DFT results

Q: What does GGA-PBEsol give for the (100) surface of Cr4Fe5 in I4/mmm (8.3 Å film) (remark: doubtful)?
A: The workfunction is 4.18 eV.

Q: What does HSE give for the (110) face of Ag-Cu-Al compound Ag2CuAl in P4mm (4.3 Å film)?
A: The workfunction is 4.40 eV.

Q: What does r²SCAN give for a (0001) film of Mn3Co (about 8 Å thick, with Ru for the outermost Co)?
A: The workfunction is 5.09 eV.

Q: What does DFT-LDA give for the (100) surface of Sc2Se in Pnma (14.4 Å film)?
A: The workfunction is 3.66 eV.

Task: estimate the r²SCAN result for the (001) face of Pt-Ag-Cu compound Pt3AgCu8 in C2/m (6.4 Å film) (remark: doubtful: the cells may differ in a second way, such as a distortion that only some of them made, so their differences needn't come from the stated change).
Answer: workfunction 5.04 eV

Task: estimate the GGA-PBEsol result for the (010) surface of Co2PtNi3 in Amm2 (7.7 Å film).
Answer: workfunction 4.75 eV

Task: estimate the HSE12 result for the (110) face of Hf-Pd-Zn compound HfPd4Zn5 in P4/mmm (8.7 Å film).
Answer: workfunction 4.45 eV

Q: What does rev-vdW-DF2 give for Bi substituting for Te (site 1 of 3) in a sheet of Pt4S2Se3Te3 (1 in 6) (remark: doubtful)?
A: The workfunction is 4.49 eV.

Task: estimate the HSE result for the (11-20) face of Y-Sc compound Y3Sc2 in R-3m (6.8 Å film).
Answer: workfunction 3.14 eV

Q: What does r²SCAN give for the (001) face of Nb-Fe compound Nb8Fe in Fmmm (13.6 Å film)?
A: The workfunction is 4.64 eV.

Task: estimate the GGA-PBEsol result for the (100) surface of FePt2Ni in I-4m2 (7.4 Å film).
Answer: workfunction 5.07 eV

Task: estimate the HSE06+D3(BJ) result for a sheet of TaPtS2Se2 in Cm (4 layers) (remark: doubtful).
Answer: workfunction 4.72 eV